Simulation summary

Compound & Space group & Case & Method & Result \\
\hline
BaCaMnO$_4$ & I4mm, no. 107 & under uniaxial strain of +1.5% in the [001] direction, other dimensions fixed & GGA-PBEsol & max. atomic spin moment m$_s$ 2.368 μB; E$_{strain}$ 1.007 meV/atom; uniaxial stress (+ tensile, − compressive) 1.579 GPa \\
AsBiPd$_6$ & R-3m, no. 166 & - & r2SCAN meta-GGA & a 4.544 Å; cell length c 22.02 Å; density ρ 11.67 g/cm3; average nearest-neighbor distance ⟨d$_{NN}$⟩ 2.632 Å; shortest As nearest-neighbour distance 2.471 Å; longest As–neighbour distance in the first coordination sphere 2.720 Å \\
MgTaPt6 & P4/mmm & - & BLYP & E$_{form}$ -0.7 eV per atom \\
Sn3Ge12Pb & P3m1 & - & BLYP & E$_{form}$ 0.1 eV per atom \\